Simulation summary

LaFeO3 (Imma) (+1.6% biaxial strain in the (001) plane, other dimensions held) was studied in r2SCAN, where its net magnetic moment equals 1.00 μB per atom. In the lab, unstrained LaFeO3 (orthorhombic perovskite, Pnma) shows a saturation moment per atom of 0.0088 μB (single crystal, in a saturating field, weak ferromagnetic moment of canted antiferromagnet, bulk).
Cr4Co2CAs (P-3m1) (on the lattice of Cr4Zn2CAs) was studied in AM05, where its net magnetic moment equals 0.00 μB per atom.
Within PBEsol, trigonal FeAcO6Cl (P312) is found to have a net magnetic moment of 0.22 μB per atom.
Within LDA, Co2B (I4/mcm) (+2.4% biaxial strain in the (001) plane, other dimensions held) is found to have a net magnetic moment of 0.54 μB per atom. In experiments on unstrained Co2B (I4/mcm), the saturation moment per atom is 0.507 μB (printed per 3d atom).